Calculated properties

substitutionally doped 2H-MoSe2 (P63/mmc, I on Se, site fraction 6.25%, N_I = 2.0×10²¹ cm⁻³), bulk layered crystal, periodic array of neutral dopants, at the undoped r2SCAN+rVV10 lattice, no spin-orbit coupling
functional: TASK on r2SCAN+rVV10 geometries
remark: the same calculation in HSE06 missed its lab check; the sampled k-points may miss some valleys
m*e,opt of the undoped host at matched carrier density with jellium compensation: 0.848 m_0
unscreened Drude plasma energy with the dopants replaced by jellium at the same free-electron density: 1.81 eV

grain boundary diffusion of Hf along the Σ5 (310)[001] symmetric tilt grain boundary in fcc Rh
functional: GGA-PBEsol
remark: the same calculation in r2SCAN missed its lab check
diffusion activation energy along [001], including any defect formation: 2.48 eV